Calculated properties

K2AgBr3 [No. 164], lattice fixed to that of K2AgCl3 | DFT-PBEsol (remark: without LO-TO splitting) | highest zone-center phonon 198 cm-1
Pt2Cu [I4/mmm], on the lattice of Co2Cu | r2SCAN+rVV10 | density of states within about 0.2 eV of the Fermi level 0.870 states/eV per atom | mean Fermi velocity 4.735 10⁵ m/s